Simulation summary

Calculations on the Au_Cu defect in Ag2CuSn (Pmm2) (12.5% Au doping) with r²SCAN yield a lattice parameter along the a axis of 4.655 Å, a unit-cell parameter b of 5.965 Å, a lattice parameter c of 5.045 Å, an average distance from the impurity site to the 12 nearest atoms of 2.959 Å and a per-atom volume change ΔV/V0 of 1.104 %.
With PBEsol, we obtain for Zn substituting for Ag (6-fold site) in BaAg5 (P6/mmm) (under -0.8% of biaxial strain in the (0001) plane, 3.33% Zn) a lattice parameter along the a axis of 5.687 Å, a lattice parameter c of 4.572 Å, an average distance from the impurity site to the 6 nearest atoms of 2.772 Å and a per-atom volume change ΔV/V0 of -0.841 %.